transition-state theory on HSE06-D3(BJ)//r²SCAN+rVV10 run on amorphous HfO2 surface with an OH density of 6.7 nm⁻², hexamethyldisilazane adsorbed, A = 1.19 nm², P = 10 Pa (remark: not checked against measurements; one patch of a glass that a learned potential made) finished: log10 of the equilibrium site occupancy (fraction of sites) by the intact molecule at 250 °C, neglecting reactions = -2.9